We ran rVV10 on MoSTe (P-6m2) and found that its average volume per atom is 22.2 Å³ per atom.